Calculated properties

crystal  case  theory  remark  result
gaseous Ni(Me-amd)2  name: bis(N,N'-dimethylacetamidinato)nickel  G0W0@ωB97X-D3(BJ)//ωB97X-D3(BJ)  not checked against measurements  ionization energy of occupied level 25, counted from the highest, degenerate levels grouped 23.6 eV; ionization energy of occupied level 26, counted from the highest, degenerate levels grouped 26.1 eV; ionization energy of occupied level 27, counted from the highest, degenerate levels grouped 28.8 eV
gaseous Mo(EtCp)(NO)  name: (ethylcyclopentadienyl)(nitrosyl)molybdenum  G0W0@ωB97X-D3(BJ)//ωB97X-D3(BJ)  not checked against measurements; a ground state's spin is unsure  ionization energy of occupied level 25, counted from the highest, degenerate levels grouped 20.0 eV; ionization energy of occupied level 26, counted from the highest, degenerate levels grouped 20.3 eV; ionization energy of occupied level 27, counted from the highest, degenerate levels grouped 20.3 eV; ionization energy of occupied level 28, counted from the highest, degenerate levels grouped 20.5 eV; ionization energy of occupied level 29, counted from the highest, degenerate levels grouped 22.7 eV; ionization energy of occupied level 30, counted from the highest, degenerate levels grouped 24.8 eV
gaseous Ru(cod)(CO)2  name: dicarbonyl(1,5-cyclooctadiene)ruthenium  G0W0@ωB97X-D3(BJ)//ωB97X-D3(BJ)  not checked against measurements  ionization energy of occupied level 25, counted from the highest, degenerate levels grouped 22.3 eV; ionization energy of occupied level 26, counted from the highest, degenerate levels grouped 24.5 eV; ionization energy of occupied level 27, counted from the highest, degenerate levels grouped 26.2 eV; ionization energy of occupied level 28, counted from the highest, degenerate levels grouped 33.8 eV
gaseous triaz  name: the neutral radical of the 1,3-diisopropyltriazenido ligand  G0W0@ωB97X-D3(BJ)//ωB97X-D3(BJ)  not checked against measurements  ionization energy of occupied level 25, counted from the highest, degenerate levels grouped 28.3 eV; ionization energy of occupied level 26, counted from the highest, degenerate levels grouped 32.7 eV